Simulation summary

With DFT-r2SCAN, we obtain for monoclinic ScHf5N4 (space group C2/m, #12) a B0 of 202 GPa.
Calculations on ScZr2TlB5 (space group R-3m) with DFT-r2SCAN yield an average volume per atom of 12 Å³/atom.
Calculations on the (001) surface of KThPa2O3N3 (space group C2/m) with r2SCAN+rVV10 yield a surface energy σ of 0.5 J m⁻².
Calculations on ZnZr4N3 (space group P63/mmc) with DFT-r2SCAN yield a net spin moment of 0.0 μ_B/atom.
Calculations on a (20-21)-oriented surface of hexagonal Zr2VAl3 (space group P63/mmc, #194) with DFT-r2SCAN yield a surface energy σ of 1.9 J m⁻².
With r2SCAN+rVV10, we obtain for tetragonal LaBiO (space group P4/nmm, #129) an elastic shear modulus of 27 GPa and a Young's modulus E of 70 GPa.
Calculations on Cs4Ge9 (space group I4mm) with DFT-HSE06 yield a theoretical E_gap of 2.0 eV.
Calculations on SmNiO3 (space group R-3) (ion: O, by: vacancy, directions: 3) with a search for hops corrected in HSE06 (with a learned potential, which alone relaxed some or all structures) yield an Em(V_O) for 3D percolation (HSE06) of 0.73 eV.
Calculations on Ti3CuBi (space group P4/nmm) with DFT-r2SCAN yield a formation energy per atom of -0.2 eV/atom.
Calculations on rhombohedral CuZn32Se32 (space group R3m, #160) with DFT-r2SCAN yield a formation energy per atom of -0.8 eV/atom.
With DFT-HSE06, we obtain for Hf31RuO64 (space group P1) a theoretical E_gap with SO coupling of 2.41 eV.
With DFT-r2SCAN, we obtain for Fe3Sn (space group R-3m) a mass per unit volume of 8.46 g/cm^3, an energy above the convex hull of competing phases of 72 meV/atom, a cohesion energy of 4.23 eV/atom and a N(EF) of 0.42 per eV per atom.
With r2SCAN+rVV10, we obtain for the (001) surface of CsAu3Ga4 (space group P4/mmm) a work function φ of 1.6 eV.
With DFT-r2SCAN, we obtain for rhombohedral Fe3CoSi4 (space group R3, #146) an average volume per atom of 11 Å³/atom.
Calculations on rhombohedral ScGa3O6 (space group R3, #146) with PBE0 yield a net spin moment of 0.0 μ_B/atom.
With DFT-PBEsol, we obtain for orthorhombic BaY3Pt4 (space group Pmmn, #59) a formation energy per atom of -1.1 eV/atom.
Calculations on BaAc7Sb5Te2Se (space group R3m) with r2SCAN+rVV10 yield a mass per unit volume of 7.28 g/cm^3, an energy above the convex hull of competing phases of 7 meV/atom, a cohesion energy of 4.89 eV/atom and a N(EF) of 0.30 per eV per atom.
With DD-r2SCANH with spin-orbit coupling, we obtain for chalcopyrite silver indium selenide (space group I-42d, #122) a smallest vertical gap relative to the band gap Eg, both from DD-r2SCANH of 0.00 eV.
With DFT-r2SCAN, we obtain for Ba3WN4 (space group Pbca) a formation energy per atom of -1.1 eV/atom.
Calculations on He_i in orthorhombic Hf2(CN2)N2 (space group Immm, #71) with DFT-r2SCAN (remark: in a cell of 14 atoms) yield a binding energy of a single interstitial He atom of -0.06 eV and a relaxation volume of one He interstitial of 0.5 Å^3.
Calculations on orthorhombic VSe5 (space group Cmcm, #63) with r2SCAN+rVV10 yield a net spin moment of 0.0 μ_B/atom.
With r2SCAN+U, we obtain for MnSb2SiO6 (space group P-1) a theoretical minimum direct energy gap of 2.72 eV and a theoretical E_gap with SO coupling of 2.71 eV.
With DFT-r2SCAN, we obtain for the (10-11) surface of Cu4Ti3O8 (space group R-3m) (remark: may be polar) a surface energy σ of 0.9 J m⁻².
With QSGW, we obtain for tetragonal Cu3Hg2Al3Te8 (space group P-4, #81) a theoretical E_gap of 1.7 eV.
Calculations on rhombohedral V12WN3 (space group R-3, #148) with DFT-r2SCAN yield an average volume per atom of 12 Å³/atom.
With RPBE, we obtain for the (101) surface of YIrAl (space group Pnma) an energy of nitrogen adsorption with the revised Perdew–Burke–Ernzerhof (RPBE) functional of -0.94 eV.
Calculations on triclinic La2YMgSiN5 (space group P-1, #2) with r2SCAN+rVV10 yield an elastic shear modulus of 78 GPa and a Young's modulus E of 197 GPa.
With DFT-HSE06, we obtain for Sn3V4O16 (space group C2/m) a theoretical minimum direct energy gap of 4.46 eV and a theoretical E_gap with SO coupling of 4.35 eV.
With DFT-HSE06, we obtain for trigonal LiY8Cu3P4O8 (space group P-3m1, #164) a theoretical E_gap of 1.2 eV.
Calculations on the (119) surface of WAl3 (space group C2/m) with DFT-r2SCAN yield a work function φ of 4.4 eV.
With DFT-r2SCAN, we obtain for a (2-1-13)-oriented surface of rhombohedral Ta13ZnC14 (space group R-3, #148) a surface energy σ of 1.8 J m⁻².
Calculations on Cs2Y2Ti3O10 (space group C2/c) with r2SCAN+U+rVV10 yield a mass per unit volume of 5.22 g/cm^3 and an energy above the convex hull of competing phases of 11 meV/atom.